Computed values

Formula; Symmetry; Functional; Lowest optical phonon at the zone centre (negative if imaginary) [cm⁻¹]; Mean lattice thermal conductivity at 300 K [W/(m K)]; Lattice thermal conductivity across the c axis at 300 K [W/(m K)]; Lattice thermal conductivity along the c axis at 300 K [W/(m K)]; Mean lattice thermal conductivity at 300 K with a single isotope of each element [W/(m K)]
Al6PAs5; P-4m2; PET-MAD-S 1.6 (machine-learned potential); 66.55; 56.64; 62.78; 44.37; 56.64